crystal; case; method; remark; result
Ge(100)-p(2×2) (clean, buckled dimers); band of the antisymmetric C-H stretch of CH3 bonded to N (2 modes per cell) at the reacting site after the step SiMe3(NMe2) → SiMe3* + NMe2*, 1.3 nm² cell; DFT (PBEsol); the product may have lower forms; avg. bond length (stretching bonds) 1.106 Å
gaseous InCl(NEtMe); name: chloro(ethylmethylamido)indium; G0W0@ωB97X-D3(BJ)//ωB97X-D3(BJ); not checked against measurements; "ionization energy of occupied level 13, counted from the highest, degenerate levels grouped 14.9 eV; ionization energy of occupied level 14, counted from the highest, degenerate levels grouped 15.3 eV; ionization energy of occupied level 15, counted from the highest, degenerate levels grouped 15.8 eV; ionization energy of occupied level 16, counted from the highest, degenerate levels grouped 16.2 eV; ionization energy of occupied level 17, counted from the highest, degenerate levels grouped 16.3 eV; ionization energy of occupied level 18, counted from the highest, degenerate levels grouped 16.9 eV"